C in No. 227, native carbon interstitial, Cs-symmetric defect, net charge -2; RPBE at r2SCAN's lattice (remark: the structure may be metastable in r2SCAN); smallest bond length r(C–C) in the defect center: 1.338 angstrom
In-Ga-Zn oxide (amorphous, 3:1:1 metal atomic ratio), O atom (bonded to 3 In; 3.86 Å from the defect) at an O vacancy (charge +2; the missing O was bonded to 2 In and 2 Zn; nearest metals Zn at 2.1 Å, In at 2.2 Å, In at 2.4 Å, Zn at 3.1 Å and In at 3.8 Å); r2SCAN (remark: such values missed their lab check; a learned potential made the glass); C_Q (e²qQ/h) of ¹⁷O: 3.86 MHz; asymmetry parameter of the nuclear quadrupole interaction: 0.38
HfO2 (amorphous, surface OH: 6.7 nm⁻²), band of the O-H stretch of hydrogen-bonded OH bonded to two Hf (one mode per cell) at the reacting site after the step O-H* + SiMe3(NMe2) → O-SiMe3* + HNMe2, simulation cell of 1.2 nm²; r2SCAN+rVV10 (remark: one small patch, and a learned potential made the glass; the product may have lower forms); average length of the stretching bonds: 0.982 angstrom; longitudinal Cartesian force constant between the bonded atoms: 41.2 eV/Å²; H···O hydrogen bond distance: 2.04 angstrom
MoS2 in No. 194, polytype 2H, shear plane (10-10), shear direction [-12-10], other σij = 0; r2SCAN+rVV10 (remark: past the first instability in r2SCAN+rVV10); τ_true at shear strain γ = 17.5%: 10.9 GPa; τ_true at shear strain γ = 21%: 11.3 GPa; τ_true at shear strain γ = 24.5%: 10.9 GPa
gas-phase dissociation Cu(acac)(py)⁺ → Cu(acac) + pyridine⁺, acac: acetylacetonato, py: pyridine; ωB97M-V//ωB97X-D3(BJ) (remark: not checked against measurements; the double hybrid and the other functionals disagree); reaction energy for dissociation at 0 K: 4.10 eV
TiB2 in No. 191, lithium hopping between interstitial positions; PBEsol on r2SCAN geometries (remark: not checked against measurements; may not be converged with the cell's size); solution energy at the highest saddle point, relative to bulk Li: 6.63 eV
In-Ga-Zn oxide (amorphous, 1:3:2 metal atomic ratio), Ga atom (bonded to 4 O; 3.42 Å from the defect) at interstitial H (charge -1; as H on metal; nearest metals In at 1.9 Å, Ga at 1.9 Å, Zn at 2.0 Å, Ga at 3.1 Å and Ga at 3.3 Å); r2SCAN (remark: such values missed their lab check; a learned potential made the glass; usually not the lowest form at this charge); C_Q (e²qQ/h) of ⁷¹Ga: -17.1 MHz; asymmetry parameter of the nuclear quadrupole interaction: 0.56
polar Pca2₁ phase of ZrO2 with 3.12 cat.% Si and 3.12 cat.% Ce, zero pressure, single Zr30SiCeO64 SQS realization, uniform (no nucleation or domain walls) switching through the tetragonal phase; r2SCAN+rVV10 (remark: not checked against measurements); energy difference between the reversed and initial states at fixed dopant positions: -10.8 meV per formula unit; Ps = ΔP/2 along the c axis: 40.9 μC/cm²
octafluorocyclobutane adsorbed on bare Ta(110), molecular adsorbate, areal density 0.81 nm⁻²; r2SCAN+rVV10; adsorbate net charge from Bader analysis: -0.12 e; work function shift upon adsorption: -0.22 eV
Σ67 (337)[1-10] symmetric tilt grain boundary in rock-salt MgO; r2SCAN (remark: not checked against measurements); σGB (grain boundary energy): 2.585 J m-2; grain boundary excess volume per unit area: 0.96 angstrom
the reaction CH3Cl* → CH3* + Cl* on Al/Ru-terminated RuAl(110); optB88-vdW//rev-vdW-DF2 (remark: the same calculation in rev-vdW-DF2 missed its lab check); activation energy from the adsorbed reactant: 0.76 eV; transition-state level on the energy profile, with the gas-phase reactant as zero: 0.06 eV
Ru in No. 194, random distribution of I on the Ru sublattice, defect-to-lattice-site ratio 3.1:100, frozen ions, orientationally averaged; LDA + Kubo-Greenwood on PBEsol geometries; ρ0: 30.7 μΩ·cm; residual resistivity per unit defect concentration: 9.8 μΩ cm per % of sites
parallel bilayer of GaSe-type AlS on GaS in AbbA BccB stacking, stacking sequence read from the bottom up, capital letters denote anions, lattice-matched by strain; r2SCAN+rVV10 (remark: not checked against measurements); calculated band-gap energy: 2.14 eV
cubic BAs, arsenic vacancy, μ_tot(q = +1) = 0 μB, μ_tot(q = 0) = 1 μB; HSE06 (remark: the same atoms are lower as another defect); ΔQ (+1/0): 0.83 amu^½ Å; largest shift in atomic position between the relaxed +1 and 0 charge states: 0.05 angstrom
reaction Rh(acac)(cod)* → Rh(CH3C(O)CHC(CH2)O)(cod)* + H* on Rh(211) precovered with 11.2 H per nm², 1.78 nm² cell, acac: acetylacetonate, cod: 1,5-cyclooctadiene; harmonic transition-state theory on RPBE//rev-vdW-DF2 (remark: any barrier to entering the layer is left out; may be too fast, as any rise to the separated fragments isn't counted); log10 of the reactive sticking coefficient at 300 °C, neglecting site blocking by the layer: -20.6
H-terminated Si0.5Ge0.5(100)-(2×1), one H per dimer atom, with added O at 6.5 nm⁻², recoil ejection of SiO from the surface, E_kick = 17.73 eV away from the surface along its normal, on SiO as a whole incl. bridging ligands, single run, 1 Si-Ge, 2 Si-O and 1 O-Si anchoring bonds, Si 2.45 Å below the topmost atom, 1.22 nm² cell, 0 K; r2SCAN molecular dynamics; atomic-sphere magnetic moment of the SiO group at t = 6.22 fs: 0.00 Bohr magnetons; atomic-sphere magnetic moment of the SiO group at t = 13.17 fs: 0.00 Bohr magnetons; atomic-sphere magnetic moment of the SiO group at t = 21.6 fs: 0.00 Bohr magnetons; atomic-sphere magnetic moment of the SiO group at t = 32.1 fs: 0.00 Bohr magnetons; atomic-sphere magnetic moment of the SiO group at t = 44.1 fs: 0.00 Bohr magnetons; atomic-sphere magnetic moment of the SiO group at t = 61.56 fs: 0.00 Bohr magnetons
the gas-phase dissociation La(NEtMe)2(OH)⁻ → La(NEtMe)(OH)⁻ + NEtMe; ωB97M-V//ωB97X-D3(BJ) (remark: not checked against measurements); reaction energy for dissociation at 0 K: 3.08 eV
interstitial chlorine in amorphous gallium zinc oxide (Ga:Zn = 1:5), where at net charge -1 it sits as a chloride ion forming 2.38 Å, 2.41 Å and 2.67 Å Cl–Zn bonds, electron chemical potential at the CBM, referred to (1/2)Cl2; HISS (remark: a learned potential made the glass; not checked against measurements; one site in one model; includes a lasting rearrangement of the glass); defect formation energy, q = -1: -2.46 eV
Cl-covered CoSi2(111), Si-Co-Si trilayer terminated (16.4 Cl per nm², starting from the bare surface), cell area 1.10 nm²; r2SCAN+rVV10 (remark: a rebuilt layer, which a real surface needn't reach; r2SCAN+rVV10's magnetism here may be an artefact); avg. Bader partial charge prior to modification, surface Co binding 1 added Cl: -1.02 e; mean Bader charge of surface Co bonded to 1 added Cl, after modification: -0.54 e; mean d(Co–Si) of intact back bonds, pre-modification, surface Co receiving 1 added Cl: 2.291 angstrom; average length of the unbroken Co–Si back bonds after surface modification, for surface Co atoms with 1 added Cl attached: 2.329 angstrom
Al in Fm-3m, Na migration by the vacancy mechanism, on Al's site, paired with a vacancy of Al; RPBE on r2SCAN geometries (remark: not checked against measurements); 3D migration barrier: 0.57 eV; highest saddle-point energy for solute jumps, relative to the most stable solute–vacancy pair: 0.19 eV; vacancy–solute binding energy, positive for attraction: 0.08 eV
wurtzite GaN with Ca on 8.33% of the cation sites and Nb on 4.17% of the cation sites, stress-free, one quasi-random Ga42Ca4Nb2N48 cell; PBEsol (remark: not checked against measurements); static dielectric constant perpendicular to c at fixed strain: 11.02; static dielectric constant along c at fixed strain: 12.34
the reaction SiH2I2* → SiH2I* + I* on Si-terminated MnP-type RhSi(011) (axes b < a < c) precovered with 4.4 PF3 per nm², 1.58 nm² cell; optB88-vdW//rev-vdW-DF2 (remark: the same calculation in rev-vdW-DF2 missed its lab check on clean surfaces' barriers; it binds differently on the clean surface); transition-state destabilization relative to the clean surface, both energies referenced to the gas (positive = less stable): 1.07 eV
amorphous In-Ga-Zn oxide (In:Ga:Zn = 2:3:1), O atom (neighbours Ga at 1.84 Å (which has 4 O), Ga at 1.91 Å (5 O), In at 2.22 Å (5 O); 2.49 Å from the defect) at an O vacancy (charge 0; the missing O was bonded to 1 In and 2 Ga; nearest metals Ga at 1.5 Å, In at 1.9 Å, Ga at 2.4 Å, Ga at 3.3 Å and Ga at 3.7 Å); r2SCAN with half a core hole (remark: such values missed their lab check; a learned potential made the glass); O K-edge absorption onset shift relative to the same atom without the defect: -0.29 eV; change in oxygen K-edge X-ray absorption centroid energy from that of the same atom without the defect: -0.19 eV
amorphous Ga-Zn oxide (Ga:Zn = 1:1), O atom (neighbours Ga at 1.82 Å (which has 4 O), Ga at 1.94 Å (3 O), Ga at 1.96 Å (5 O); 2.8 Å from the defect) at an O vacancy (charge 0; the missing O was bonded to 3 Ga; nearest metals Ga at 1.5 Å, Ga at 1.7 Å, Ga at 2.7 Å, Zn at 3.1 Å and Zn at 3.2 Å); LAK with a full core hole on r2SCAN geometries (remark: such values missed their lab check; a learned potential made the glass); O K-edge absorption onset shift relative to the same atom without the defect: -0.59 eV; change in oxygen K-edge X-ray absorption centroid energy from that of the same atom without the defect: -0.08 eV